Calculated properties

ordered Ba$_{0.5}$Ca$_{0.5}$B$_2$O$_4$ [#5] by DFT (r2SCAN) => calculated density 3.31 g/cm3, formation energy ΔE$_{cp}$ relative to the most competing phases 41 meV per atom, E$_{coh}$ per atom 6.57 eV atom⁻¹
CrF$_6$K [#148] by DFT (r2SCAN) => theoretical bandgap energy 0.68 eV
LiNNi$_2$ [#127] by DFT (r2SCAN) => calculated density 4.59 g/cm3, formation energy ΔE$_{cp}$ relative to the most competing phases 58 meV per atom, E$_{coh}$ per atom 4.09 eV atom⁻¹, electronic density of states at the Fermi level N(E$_F$) 0.42 per eV per atom
AlLi$_7$Si$_2$ [#11] by DFT (PBE) => formation energy per atom -0.26 eV atom⁻¹
LuCrO4 [I41/amd] by r2SCAN+U => magnetization M 0.17 μB/atom
CoO$_6$Pa$_2$ [#15] by r2SCAN+U => theoretical smallest direct band-gap energy E$_g$,dir 3.06 eV
N$_2$OSi$_2$ [#87] by DFT (r2SCAN) => electronic dielectric permittivity ε$_{el}$ (r2SCAN meta-GGA) 2.97
Pb2FeMoO6 [I4mm] by r2SCAN+rVV10 => formation energy per atom -1.72 eV atom⁻¹